First-principles data

LAK on r²SCAN geometries run on underdense amorphous InGaZnO4 of density 5.53 g/cm³, In atom (neighbours O at 2.10, 2.12, 2.18, 2.26 and 2.50 Å; nearest metal Ga at 2.99 Å; 1.72 Å from the defect) with the most spin in its sphere at an O vacancy (charge +1; the missing O was bonded to 3 In and 1 Ga; nearest metals In at 1.7 Å, Ga at 2.0 Å, In at 2.5 Å, In at 2.5 Å and Zn at 3.3 Å) (remark: not checked against measurements; a learned potential made the glass; the isotropic part lacks core polarization; this form is never the stable one in HSE06) finished: Fermi contact term for ¹¹⁵In = 1758 MHz, ¹¹⁵In hyperfine coupling tensor principal component (smallest in magnitude) = 1685 MHz, ¹¹⁵In A-tensor principal value (middle by absolute value) = 1687 MHz, A_max(¹¹⁵In) (hyperfine principal value of largest magnitude) = 1903 MHz